At the r²SCAN molecular dynamics level, a knocked-on silicon atom in SiO₂ (α-quartz phase, one run, 35.7 eV primary knock-on atom with 4 bonds to O, 180 atoms, T = 0 K, initial velocity along [0.27 -1 0.73 -0.64] at 49° to one of its bond vectors, aimed 1.2 Å off the O atom 3.3 Å ahead) shows a distance of the struck atom from its site (at 3.59 fs) of 0.55 Å, a distance of the struck atom from its site (at 5.07 fs) of 0.75 Å, a distance of the struck atom from its site (at 7.4 fs) of 1.06 Å, a distance of the struck atom from its site (at 10.76 fs) of 1.48 Å, a distance of the struck atom from its site (at 16.24 fs) of 2.10 Å and a distance of the struck atom from its site (at 24.93 fs) of 2.88 Å. At the r²SCAN on r²SCAN+rVV10 geometries level, a C atom (in C8H25N4Sn; bonded to 3 H and N; C-N 1.47 Å; one of 2 alike) of reacted Sn(NMe2)4 (turned into C8H25N4Sn (with H from the slab, on Hf and O)) on hydroxylated (1̄11) facet of m-HfO₂ bearing 2.3 terminal and 2.3 bridging OH groups plus 2.3 adsorbed H₂O per nm² (adsorption density 0.76 nm⁻²) (remark: other products may be lower) shows a Bader charge of C (ground state) of 0.35 e, a Bader charge of C (with the core hole, counting its charge) of -0.79 e and an adsorbate's gain of Bader electrons with the core hole (which overstates the charge transfer) of 0.09.